DFT results

Q: What does r²SCAN give for Eu-151 Mossbauer data on EuMgAg$_5$ (I$\bar{4}$m2)?
A: The isomer shift against EuF3 (Eu) is -8.6 mm/s, the quadrupole coupling (Eu) is -2.36 mm/s, the field gradient Vzz (Eu) is -1.88 ×10²¹ V/m² and the field gradient's asymmetry (Eu) is 0.00.

Task: estimate the r²SCAN result for the 151Eu Mössbauer spectrum of EuMg2Si2 (I4/mmm).
Answer: isomer shift against EuF3 (Eu) -9.9 mm/s, quadrupole coupling (Eu) 5.42 mm/s, field gradient Vzz (Eu) 4.31 ×10²¹ V/m² and field gradient's asymmetry (Eu) 0.00

Q: What does r²SCAN give for the 151Eu Mössbauer spectrum of EuPtSi (P213)?
A: The isomer shift against EuF3 (Eu) is -8.7 mm/s, the quadrupole coupling (Eu) is 0.97 mm/s, the field gradient Vzz (Eu) is 0.77 ×10²¹ V/m² and the field gradient's asymmetry (Eu) is 0.00.

Q: What does r2SCAN+rVV10 give for the 151Eu Mössbauer spectrum of LaEuBr4 (C2/c)?
A: The isomer shift against EuF3 (Eu) is -14.6 mm/s, the quadrupole coupling (Eu) is 5.14 mm/s, the field gradient Vzz (Eu) is 4.09 ×10²¹ V/m² and the field gradient's asymmetry (Eu) is 0.85.

Q: What does r²SCAN give for Eu-151 Mossbauer data on Rb$_2$AgEuF$_6$ (P$\bar{1}$)?
A: The isomer shift against EuF3 (Eu) is 0.9 mm/s.

Q: What does r²SCAN give for europium-151 Mössbauer spectra of Ag2EuF2S2Sr (#99)?
A: The isomer shift against EuF3 (Eu) is -12.7 mm/s, the quadrupole coupling (Eu) is 6.97 mm/s, the field gradient Vzz (Eu) is 5.55 ×10²¹ V/m² and the field gradient's asymmetry (Eu) is 0.00.

Q: What does r²SCAN give for Eu-151 Mossbauer data on EuHf(SO$_4$)$_3$ (R3c)?
A: The isomer shift against EuF3 (Eu) is -14.5 mm/s, the quadrupole coupling (Eu) is 14.84 mm/s, the field gradient Vzz (Eu) is 11.8 ×10²¹ V/m² and the field gradient's asymmetry (Eu) is 0.00.

Task: estimate the r2SCAN+rVV10 result for Eu-151 Mossbauer data on C$_{28}$H$_{18}$Eu$_2$N$_4$O$_{16}$S$_2$ (P$\bar{1}$).
Answer: isomer shift against EuF3 (Eu) -0.4 mm/s